Ru(0001) with adsorbed CH₃CH₂OH; RPBE//rev-vdW-DF2 (remark: the same calculation in rev-vdW-DF2 missed its lab check); adsorption energy, with more negative values meaning stronger binding: -0.03 eV; formation energy relative to CH₄(g), H₂O(g) and H₂(g): 1.90 eV
C₂H₆ adsorbed on a bare RuAl(110) slab, undissociated, 1.00 molecules/nm²; r2SCAN+rVV10 (remark: this method missed its lab check); Ead (negative values indicate attraction to the surface): -0.45 eV